rhombohedral VCl3 (space group R-3), two-dimensional (2D) nanosheet, 1L by vdW-DF2 (remark: doubtful: it includes the strain energy of another functional's geometry) → enthalpy of formation -1.56 eV atom⁻¹